{"compound": "gas-phase formation of RuH3(O)F and HF from RuH2(O)F2 and H2 by protonolysis", "method": "ωB97X-D3(BJ)", "H–F internuclear separation for the new bond in the second-listed product [Å]": 0.93, "MBO(H–F) for the new bond in the second product": 0.97}
{"compound": "gas-phase adduct of Ru(OH)2F3 with H2O preceding protonolysis to Ru(OH)3F2 and HF", "system": "calculated as a doublet", "method": "ωB97X-D3(BJ)", "H–F separation for the bond created by the reaction [Å]": 1.80, "Mayer bond index of the H-F bond that the reaction creates": 0.06}